DFT results

SrNiCuSi (space group P-6m2) | r2SCAN | phonon-limited basal-plane resistivity at room temperature 9.038 micro-ohm cm | e-ph resistivity at room temperature (I ∥ c) 167.5 micro-ohm cm | λ<sub>e</sub>-ph 0.298 | electronic mean free path at room temperature 9.950 nm
SrPdGe3 (space group I4mm) | r2SCAN | phonon-limited basal-plane resistivity at room temperature 18.10 micro-ohm cm | e-ph resistivity at room temperature (I ∥ c) 33.62 micro-ohm cm | λ<sub>e</sub>-ph 0.518 | electronic mean free path at room temperature 7.580 nm
AgZn<sub>3</sub> (space group P-6m2) | r2SCAN | phonon-limited basal-plane resistivity at room temperature 7.215 micro-ohm cm | e-ph resistivity at room temperature (I ∥ c) 5.841 micro-ohm cm | λ<sub>e</sub>-ph 0.389 | electronic mean free path at room temperature 16.14 nm; vs experimental value: Ag0.25Zn0.75 (alloy, P63/mmc): electron–phonon coupling constant 0.312
Co2AgSi2 (space group P4/mbm) | r2SCAN | phonon-limited basal-plane resistivity at room temperature 12.87 micro-ohm cm | e-ph resistivity at room temperature (I ∥ c) 13.53 micro-ohm cm | λ<sub>e</sub>-ph 0.144 | electronic mean free path at room temperature 16.35 nm